Simulation summary

Compound, Theory, Remark, Result
amorphous Si0.5Y0.5O1.5N0.17/GaN stack, r2SCAN with hybrid band edges, a learned potential made the glass; this method failed a lab check: barrier for electrons, ΔEc (Si0.5Y0.5O1.5N0.17 minus GaN) 2.717 eV
P63/mmc Ru(0001) on R-3m Bi2Se3(0001), r2SCAN+rVV10, -, closest atomic contact across the interface 2.46 Å; interface dipole barrier 0.41 eV
IrO2(110)/tetragonal BaTiO3(100) interface, r2SCAN+rVV10, -, closest atomic contact across the interface 1.91 Å; interface dipole barrier 0.60 eV
"WSi2/Si(111) interface, with segregated B", r2SCAN with HSE06 band edges, this method failed its lab check, Ec − EF at the interface 0.77 eV; EF − Ev at the interface 0.35 eV
CoSi2(111)/CuGaSe2(101) interface, r2SCAN+rVV10, this method failed a lab check: work of separation, interface separation energy 1.25 J m-2
AlInN2(110) [wurtzite (10-10)]/BiOI(001) interface, r2SCAN+rVV10, -, interface separation energy 0.37 J m-2; closest atomic contact across the interface 3.09 Å; interface dipole barrier 0.45 eV
crystalline W3HfC4 on amorphous ZrO2, DFT-r2SCAN, a learned potential made the glass, vacuum work function of the electrode cleaved from the insulator 3.744 eV; rigid work of separation 2.113 J m-2
amorphous Be2La2O5 on Si3Ge, dielectric-dependent PBE0, a learned potential made the glass; this method failed its lab check, computed Eg of the dielectric 5.900 eV